Simulation summary

ordered Mg0.5Zn0.5O (1 0 0) surface (Pmn21), d_slab = 8.3 Å by GGA-PBE -> ionization potential (IP) 5.74 eV